According to DFT (r2SCAN), a neutral N vacancy in Zr8ZnN4 (space group P-1) (26-atom cell) has a mean radial shift ⟨Δr⟩ of the defect's first neighbours (negative if inward) of 0.067 angstrom and a displacement d_max of the most displaced host atom of 0.108 angstrom.
According to WC, Rb3Ag3As2 (space group R-3m) has a cell volume per atom of 29 Å³/atom.
At the DFT (r2SCAN) level, Zr at the Ti position in rhombohedral CaTiSb2 (space group R-3m) (sublattice concentration 1/7) shows a substitutional energy of -0.7 eV.
At the DFT (LDA) level, a neutral Hg vacancy (site 5 of 5) in Hg5ZnTe6 (space group P3m1) (48-atom cell) (remark: doubtful) shows a net spin magnetic moment per cell of 0.000 μB.
According to LDA+U, the (110) surface of K2PuCl6 (space group C2/m) (11.7 Å film) (remark: doubtful: it includes the strain energy of another functional's geometry) has a surface formation energy of 0.1 J m-2.
At the rVV10 level, orthorhombic CeCrS3 (space group Pnma) shows a magnetic moment per atom of 0.7 μB per atom.
According to hybrid DFT (HSE06), a neutral missing Ru atom in tetragonal Ba3Ru4Ga4 (space group I-42m) (33-site supercell, all Δμ = 0 relative to the elemental phases) (remark: doubtful: it includes the strain energy of another functional's geometry) has a ΔEf of 0.4 eV.
At the hybrid DFT (HSE06) level, tetragonal MnAu2Al (space group P4/mmm) (remark: not the ground state) shows a DOS near EF (about ±0.4 eV) of 0.289 states/eV per atom, a spin polarization near the Fermi level of -22.30 % and a maximum site-projected spin moment of 4.441 μB.
At the MACE-MPA-0+D3(BJ) (machine-learned potential) level, trigonal Hf4SeSTe6 (space group P3m1) shows a cell volume per atom of 28 Å³/atom.
According to DFT (r2SCAN), Hg at the Ga position (site 1 of 3) in orthorhombic Sr2NiZn3Ga4 (space group C222) (sublattice concentration 1/12) has a lattice constant a of 6.149 angstrom, a lattice constant b of 6.140 angstrom, a c of 10.49 angstrom, a mean dopant–neighbour distance over the 4 closest atoms of 2.704 angstrom and a volume change per atom of 1.270 %.
According to DFT (r2SCAN), orthorhombic Co5Cu2 (space group Immm) has a magnetic moment per atom of 1.3 μB per atom.
According to r2SCAN+rVV10, a neutral Al vacancy in FeAlF6 (space group R-3) (32-atom cell, from the pure elements) (remark: doubtful: it includes the strain energy of another functional's geometry) has a ΔEf of 14.2 eV.